Computed values

According to DFT-PBE, Ni3IrSi8 [R-3m] (+1.2% (0001) biaxial strain) has a strain normal to the (0001) plane of -0.797 %.
According to DFT-PBEsol, Mo4TiZrN6 [P-3m1] (+2.25% (0001) biaxial strain) has a strain normal to the (0001) plane of -1.191 %.
According to r2SCAN+D3(BJ), WNbSe4 [P-3m1] (-2.4% (0001) biaxial strain) has a strain normal to the (0001) plane of 0.870 %.
According to DFT-PBE, zinc silicon nitride [P3m1] (+0.75% (0001) biaxial strain) has a strain normal to the (0001) plane of -0.314 %.
At the DFT-PBEsol level, silicon dioxide [P6222] (-3% (0001) biaxial strain) shows a strain normal to the (0001) plane of 3.484 %.
At the DFT-r2SCAN level, Mo2W [P-3m1] (+2.4% (0001) biaxial strain) shows a strain normal to the (0001) plane of -1.951 %.
At the DFT-PBE level, CoNiCu2 [P3m1] (-3% biaxial strain in the (0001) plane) shows a strain normal to the (0001) plane of 1.916 %.
At the DFT-PBE level, GaIn3Cd2O8 [R-3m] (-1.6% (0001) biaxial strain) shows a strain normal to the (0001) plane of 1.376 %.
According to rVV10, MoSTe [P3m1] (+2% (0001) biaxial strain) has a strain normal to the (0001) plane of -0.954 %.
According to DFT-PBEsol, TaInK4Cl12 [R-3m] (+1.5% (0001) biaxial strain) has a strain normal to the (0001) plane of -1.004 %.
According to r2SCAN+D3(BJ), SnZrS3Se [P3m1] (+0.75% (0001) biaxial strain) has a strain normal to the (0001) plane of -0.478 %.
According to PBE+D3(BJ), Sn2S3Se [P3m1] (-1% biaxial strain in the (0001) plane) has a strain normal to the (0001) plane of 0.876 %.
According to DFT-PBEsol, Sn5Ge6Si3 [R3m] (-0.5% (0001) biaxial strain) has a strain normal to the (0001) plane of 0.225 %.
According to DFT-r2SCAN, Ge7SeTe6 [R3] (-1.2% (0001) biaxial strain) has a strain normal to the (0001) plane of 1.678 %.
According to r2SCAN+D3(BJ), GaIn3Se2S2 [R3m] (+0.8% (0001) biaxial strain) has a strain normal to the (0001) plane of -0.541 %.
At the DFT-PBEsol level, Ti3Sr2BaO9 [P-3m1] (+0.75% (0001) biaxial strain) shows a strain normal to the (0001) plane of -0.454 %.